Calculated properties

Crystal & Symmetry & System & Functional & Remark & Result \\
\hline
CF₃CO* → CCF₃* + O* on Ir(111) with 5.8 × 10¹⁴ O atoms/cm² present beforehand & - & 1.03 nm² cell & rev-vdW-DF2 & not checked against measurements & energy of reaction with all species adsorbed separately 0.20 eV \\
added Ir atom in a-SrTiO₃ & - & charge 0, mean over cells & r²SCAN & not checked against measurements; a learned potential made the glass & diffusion barrier for 10 Å of travel starting at the global-minimum site 1.88 eV \\
metal-ferroelectric-metal stack of (111)-oriented Pca2_1 HfO₂ and Ni(111) electrodes at zero bias & - & 6 cation planes thick, fcc Ni strained to fit the film, abrupt single-domain model, polarization counted from cubic fluorite & RPBE on r2SCAN+rVV10 geometries & not checked against measurements & out-of-plane E-field in the film (negative if depolarizing) 0.3 MV/cm \\
amorphous SiO₂ with 1.4 free OH groups per nm² & - & one impact of a neutral 25 eV Kr atom, incident along the normal, on a line that passes 0.34 Å from O 0.6 Å below the top and 1.46 Å from Si 1.2 Å below the top, slab at 0 K & r²SCAN & not checked against measurements; a longer run might end differently; one trajectory, not a mean; a learned potential made the glass; too near zero to tell its sign & lasting energy change of the relaxed slab holding the Kr and whatever left it, at rest, relative to the untouched slab and the free projectile -0.10 eV \\
amorphous 4:1:1 indium-gallium-zinc oxide & - & In atom (bonded to 5 O; 3.50 Å from the defect) at an O vacancy holding one H (charge -1; as H on metal; the missing O was bonded to 4 In; nearest metals In at 1.9 Å, In at 1.9 Å, In at 2.2 Å, In at 2.7 Å and In at 3.9 Å) & LAK on r2SCAN geometries & such values missed their lab check, which had only other elements; a learned potential made the glass; it may ionize in a larger cell; metals trap two of the electrons, and in HSE06 such forms are almost never as stable as charge +1 & ¹¹⁵In nuclear quadrupole coupling constant (C_Q) 251 MHz \\
hydrogenated amorphous Si network (H₁₂Si₁₀₈) in which 10% of the atoms are H & - & reaction Si-H + CH3OH → Si-OCH3 + H2 of one molecule with one Si-H bond, at one 1.5 Å bond picked for a low transition state, with the attacked Si bonded to H at 1.50, Si at 2.35, Si at 2.45 and Si at 2.49 Å, and the leaving H to 1 Si, at the transition state & r2SCAN+rVV10 & a learned potential made the glass; other bonds change too & imaginary frequency ν‡ with the rest of the glass network frozen 111 cm⁻¹; leaving-group distance d(Si–H_lg) at the attacked Si 2.29 Å; Si–O distance (attacked atom to the molecule's O) 1.89 Å; interatomic distance between the reacting molecule's O and the migrating H 1.03 Å; r(H···H) between the transferring and leaving atoms 1.30 Å \\
baddeleyite-type HfO₂ & - & pair made of a Nb dopant on a Hf site and an Y dopant on a Hf site (Nb_Hf–Y_Hf), in its lowest form at each charge & DD-r2SCAN & not checked against measurements & relaxation volume of the defect with charge +1, electron chemical potential at the VBM 2.9 Å³; relaxation volume ΔV_rel of the +1 charge state, Fermi energy at the conduction band edge 4.1 Å³ \\
gaseous Nb(NtBu)F & - & name: (tert-butylimido)fluoroniobium & CCSD(T)//ωB97X-D3(BJ) & not checked against measurements; a ground state's spin is unsure & adiabatic electron affinity EA_ad 1.23 eV; vertical detachment energy (VDE) of the anion 1.47 eV \\
(Ba, Hf) co-substituted perovskite SrTiO₃ (4 Ba on Sr sites and 4 Hf on Ti sites per 8 formula units) & - & one quasi-random cell, stress-free, space group Cc, pseudocubic axes a ≤ b ≤ c, single domain at 0 K and fixed strain & GGA-PBEsol & the same calculation in r2SCAN+rVV10 missed its lab check; omits the quantum motion that keeps real SrTiO3 non-polar & mean zero-frequency dielectric permittivity ε(0) 56.4; static relative permittivity along the a axis 64.0; static dielectric constant along b 52.5; static permittivity parallel to the c axis 52.5 \\
amorphous 1:2:1 indium-gallium-zinc oxide & - & O atom (neighbours Ga at 1.81 Å (which has 4 O), Ga at 1.85 Å (4 O), Zn at 1.98 Å (4 O)), defect-free, quenched sample 5, rearranged to a lower form, 1 eV broadening, energy scale calibrated to ZnO's measured peak & r2SCAN with half a core hole & not checked against measurements; a learned potential made the glass & O K-edge XAS peak cross-section (1st of 4 peaks) 1.17 Mb; oxygen K-edge photoabsorption cross section at peak 2 of 4 1.17 Mb; maximum cross-section of the 3rd of 4 peaks in the O K-edge absorption spectrum 0.74 Mb; O K-edge absorption cross section at the 4th of 4 peaks 0.55 Mb \\
rutile SnO2 & P42/mnm & Sc on Sn's site, charge +1, spin 1, about C2v symmetry, nucleus: Sn with 6 O at 2.04 to 2.09 Å, 4.81 Å from the atom with the most spin, mean of 4 alike & DD-PBE0 on HSE06 geometries & - & Voronoi spin population of the atom 0.000 electrons \\
Ni2Al3 & P-3m1 & - & PBEsol on rescaled r2SCAN geometries & not checked against measurements & area-normalized bulk ballistic conductance G_bal/A along [0001] at 300 K 0.462 ×10¹⁵ S/m² \\
cubic BAs & No. 216 & interstitial O at the core of the 90° Shockley partial dislocation with B core atoms, Burgers vector 1/6⟨112⟩, line along ⟨110⟩, glide plane (111), core structure: glide set, with the double-period reconstruction, one defect per 13.5 Å of line & r²SCAN & this method missed its lab check in Si & defect–dislocation interaction energy, attraction counted as positive, Fermi energy 0.11 eV above the valence band edge 2.34 eV; defect–dislocation interaction energy, attraction counted as positive, Fermi energy 0.54 eV above the valence band edge 2.34 eV \\
amorphous 3:1:2 indium-gallium-zinc oxide & - & O atom (bonded to 3 In and 1 Zn; 3.70 Å from the defect) at an O vacancy (charge +2; the missing O was bonded to 2 In, 1 Ga and 1 Zn; nearest metals In at 2.0 Å, Ga at 2.1 Å, In at 2.6 Å, Zn at 2.8 Å and Zn at 3.2 Å) & r²SCAN & such values missed their lab check; a learned potential made the glass; includes a lasting rearrangement of the glass & C_Q (e²qQ/h) of ¹⁷O 1.76 MHz; η (EFG) 0.30 \\
the reaction Ru(PF3)5* → Ru(PF3)4* + PF3* on Ru(0001) precovered with 5.7 NH per nm² & - & 1.59 nm² cell & RPBE//rev-vdW-DF2 & only an estimate, as no saddle converged; the reactant is unbound in this method, so this means little & Ea from the adsorbed reactant 1.35 eV \\
amorphous Si3N4 with 4.3 NH2 and 4.3 NH per nm² & - & etch step (*N)2(*NH)Si(OH) + H2O(g) → (*N)2Si(OH)2···*NH2 (H2O adding across the Si-N back bond (to *NH)), at the Si that starts bonded to O at 1.64, N at 1.71, N at 1.79 and N at 1.86 Å, 1.16 nm² cell & rev-vdW-DF2//r2SCAN+rVV10 & not checked against measurements; one patch of a glass that a learned potential made; one site of one small amorphous model; the surface is metastable, as it has a lower form & reactant adsorption energy (negative if bound) -0.68 eV \\
orthorhombic ZrSi₂ & No. 63 & anti-site disordering, long-range order parameter 0.49, where 1 is ordered and 0 random & GGA-PBEsol & the lattice partly rebuilt itself on relaxing; a cell changed shape, which a film might not allow; not fully relaxed & electronic density of states at the Fermi energy, N(EF) 0.43 states/(eV atom); ΔE per atom with respect to the ideal crystal 0.346 eV atom⁻¹ \\
AlH(CH₃)* → Al(CH₃)* + H* step on the (101) face of Al/Cu-terminated θ-CuAl₂ & - & - & harmonic transition-state theory on optB88-vdW//rev-vdW-DF2 & the same calculation in rev-vdW-DF2 missed its lab check on barriers & log₁₀ of the forward rate constant kf (s⁻¹) at 200 °C 9.5; log₁₀ of the forward rate constant kf (s⁻¹) at 300 °C 10.1; log₁₀ of the forward rate constant kf (s⁻¹) at 400 °C 10.6; common logarithm of the rate constant of the back reaction in s⁻¹ per site, at 300 °C and unit coverages 9.4 \\
amorphous In-Ga-Zn oxide (In:Ga:Zn = 1:4:1) & - & Ga atom (bonded to 4 O; 3.01 Å from the defect) at an O vacancy (charge +2; the missing O was bonded to 1 In and 2 Ga; nearest metals Ga at 2.6 Å, In at 2.6 Å, Ga at 2.8 Å, Ga at 3.0 Å and Ga at 3.2 Å) & r²SCAN & not checked against measurements; a learned potential made the glass; without the cell's charged background, about 0.2 eV higher per unit of positive charge; with the core hole its sign may differ & Ga 1s XPS binding energy shift (initial-state approximation) referenced to the mean of all Ga sites in the defect-free film 0.25 eV; initial-state chemical shift of the Ga 1s XPS binding energy from the same atom's defect-free value 0.30 eV \\
AlSb & F-43m & Zn on Al's site at the Al core of the 30° Shockley partial, Burgers vector 1/6⟨112⟩, line along ⟨110⟩, glide plane (111), core structure: glide set, with its core atoms paired along the line, one defect per 17.5 Å of line & dielectric-dependent r2SCAN hybrid on r2SCAN geometries & the same calculation in r2SCAN missed its lab check in Si; only the best place tried, as it's hardly bound or is repelled; includes the potential of a charged line, which depends on the cell & binding energy to the dislocation in charge state -1 (positive = attractive) -0.04 eV \\
Cu(100), with half a layer of Cl in fourfold hollows (c(2×2)) & - & recoil ejection of Cu from the surface, kick along the outward normal to the Cu atom, which has 8 Cu-Cu and 2 Cu-Cl bonds to the surface and lies 1.66 Å below the highest atom, 1.01 nm² cell at 0 K, one trajectory after a recoil of 6.634 eV & r2SCAN molecular dynamics & - & potential energy change at 13.2 fs 0.66 eV; potential energy change at 24.2 fs 1.43 eV; potential energy change at 38.9 fs 1.20 eV; potential energy change at 51.82 fs 1.61 eV; potential energy change at 68.02 fs 2.65 eV; potential energy change at 85.64 fs 3.27 eV \\
the transition state of the gas-phase silylation Mo(CH2CHCH2)Cp(CO)2 + SiHCl3 → Mo(SiCl3)Cp(CO)2 + CH3CHCH2 & - & singlet path & ωB97X-D3(BJ) & - & length of the forming H–C bond 1.66 Å; forming-bond H-C Mayer BO 0.23 \\
gas-phase dissociative electron attachment e⁻ + BMe2(NC4H8) → BMe(NC4H8)⁻ + CH3 & - & ligand: pyrrolidino & CCSD(T)//ωB97X-D3(BJ) & not checked against measurements & reaction threshold energy from thermochemistry at 0 K 4.36 eV \\
InAlP₂ in the P-4m2 structure with 12.5% Mg occupancy of the In sublattice (1.4×10²¹ cm⁻³) & - & ordered alloy, periodic array of neutral dopants, at the undoped r2SCAN lattice, no spin-orbit coupling & r²SCAN & not checked against measurements & energy of the conduction valley at 0.21 along Γ→Z above the CBM, undoped host 0.133 eV; change on doping of the conduction-band valley energy at 0.21 from Γ to Z relative to EC -0.014 eV; energy of the R conduction valley above the CBM, undoped host 0.264 eV; doping-induced change in the separation of the R conduction valley from the CB minimum 0.047 eV \\
the aqueous conversion of [Mg(C2O4)(OH)(H2O)3]⁻ (octahedral, singlet, ligand bound by 2 carboxyl O) to [Mg(C2O4)(OH)(H2O)]⁻ (tetrahedral, singlet, ligand bound by 2 carboxyl O) & - & balanced by liquid water; ligand, in any protonation state: oxalate & ωB97M-V/SMD//B3LYP-D4 with no outer waters & not checked against measurements & ΔG°(25 °C) 10.9 kJ mol⁻¹ \\
HF-adsorbed rutile GeO₂(110) (surface density 0.9 HF nm⁻², no preadsorbed species) & - & 1.07 nm² cell & r2SCAN+rVV10 & sensitive to the slab's thickness & highest occupied energy level in the top half of the slab with respect to vacuum -8.22 eV; conduction band minimum of the slab's upper half relative to vacuum -5.84 eV \\
otherwise clean germanium (001)-(2×1) surface & - & reaction Br* + H* → HBr(g) (recombinative desorption) at the two atoms of one dimer (Ge-Br and Sn-H), 2.56 nm² cell & RPBE//r2SCAN+rVV10 & not checked against measurements & reaction energy to the separated products 1.06 eV; ΔE_rxn (adsorbed products, before desorption) 1.09 eV; ΔE_des of the gaseous product -0.03 eV \\
fluorine-terminated m-HfO₂(1̄11) with a F surface density of 18.3 nm⁻² & - & reaction Hf(PMe3)2* + 4 F* → Hf vacancy + HfF4(PMe3)2(g) at a top Hf atom (originally bonded to 6 F; already out on the surface, 6.3 Å from its lattice site), in a rebuilt form of the surface, 1.31 nm² cell & ωB97M-V//r2SCAN+rVV10 & not checked against measurements; a state may be metastable; the surface has many rebuilt forms, and lower ones may exist; the surface is metastable, as it has a lower form & desorption energy (E_des) of the etch product 4.04 eV \\
bare Al(111) surface & - & Al atom (in CH3Al; bonded to C, and to 3 Al of the surface) of the adsorbed product of the step AlMe2* → AlMe* + Me* (earlier: AlMe3 monomer dissociates at its bond to Me), coverage 0.91 per nm² & PBEsol ΔSCF on r2SCAN+rVV10 geometries & its lab check passed, but had no case like this; the product may have lower forms & Al 2p3/2 core-level binding energy (CLBE, Fermi-level reference, aligned to one measured peak) 72.54 eV; Al 2p3/2 core-level shift with respect to the substrate line -0.10 eV \\
Si on C's site near the interface of nitrided SiO2 on the polar faces of 4H-SiC & - & 3.1 Å into the 4H-SiC from interface 2, the C face, (000-1), of 4H-SiC against nitrided SiO2, at a site bonded to 4 Si & TASK & one site in one model; a metastable level in HSE06; includes a wider rearrangement of the stack; not converged with the cell's size; the same calculation in HSE06 missed its lab check & ε(+4/+3) − E_VBM, 4H-SiC 0.10 eV \\
Ge(111), with one H on each top Ge atom & - & reaction Ge-H* + InMe3 → Ge-InMe2* + CH4 (ligand exchange on a hydrogen-ended surface), 1.25 nm² cell & ωB97M-V//r2SCAN+rVV10 with a CCSD(T) cluster correction & not checked against measurements & Ea (relative to the adsorbed state) 1.14 eV; apparent barrier referenced to separated reactants 0.68 eV; Ea,rev (from adsorbed products) 2.32 eV; overall activation energy, largest rise from any state to a later one, with desorption included 1.14 eV \\
aqueous Ga(OH)₂(H₂O)-NHGa(OH)₂(H₂O) + HF + H₃O⁺ reaction (Ga–N cleavage, GaN cluster model) & - & 3 further explicit waters, etchant at 1 mol/L, its parts already together, a path on which the metal first binds the new group & ωB97M-V/C-PCM//B3LYP-D4 & this method missed its lab check; no saddle was found, so a constrained structure stands in for it; includes the metal's uptake of water; the metal may hold too few waters; forms with a further bridge, which can be much lower, were left out & relative free energy of TS2 at 25 °C (Ga-N cleavage, separated reactants taken as zero) -21.0 kJ mol⁻¹ \\